DFT results

Q: What does r2SCAN+rVV10 give for a surface Al atom (bonded to 6 Ru and 4 Al, and to Cl and Mo of the adsorbate; 0.2 Å below the adsorbate-free surface's top heavy atom) beside intact adsorbed MoO2Cl2 on bare RuAl(110) surface (θ = 1.00 nm⁻²) (remark: partly dissociated, with a bond stretched by over 18%; at best metastable, as a reacted form is lower)?
A: The minimum Al–Ru bond length is 2.41 Å, the maximum Al–Ru bond length is 2.67 Å, the lower end of the Al–Al bond-length range is 2.83 Å, the longest Al–Al bond is 3.00 Å, the length of the Al-Cl bond to the adsorbed species is 2.46 Å and the length of the Al-Mo bond to the adsorbed species is 2.94 Å.